We ran CCSD(T)//ωB97X-D3(BJ) on the gas-phase ligand exchange SiF4 + AlH(CH3)2 → SiHF3 + Al(CH3)2F (remark: not checked against measurements) and found that its transition-state enthalpy at 298 K (relative to the separated reactants, singlet path, step 2 of 2) is -12.9 kJ/mol.